Calculated properties

Formula  Space group  Functional  Remark  Formation energy from the elements [eV atom⁻¹]
tetragonal HfZrSi2O8  I-4m2  PBE  doubtful: it includes the strain energy of another functional's geometry  -3.11
WSe3  Cmcm  LDA  -  0.30
triclinic Zn4SiGe3N8  P1  PBEsol  doubtful: it includes the strain energy of another functional's geometry  -0.49
monoclinic MnCoSb6  C2/m  r2SCAN  doubtful: it includes the strain energy of another functional's geometry  -0.06
orthorhombic BaCaH4  Pmn2_1  PET-OMat-S (machine-learned potential)  -  -0.50
Na2CdSnO4  P-6m2  PBE  -  -1.34
monoclinic ZrTi3Si2Ge2  Pm  PBEsol  -  -0.80
tetragonal Ga2AlNAs2  I-4m2  PBEsol+D3(BJ)  -  -0.17